formula & space group & case & method & result \\
\hline
HgZnSe2 & Pmn21 & - & evGW0@r2SCAN & calculated largest energy gap near the Fermi level 0.514 eV; calculated HOMO-LUMO gap 0.514 eV \\
ScIrCoIn & #216 & (110) face, t$_{film}$ = 8.9 Å & r2SCAN+rVV10 & E$_{surf}$ 2.00 J/m² \\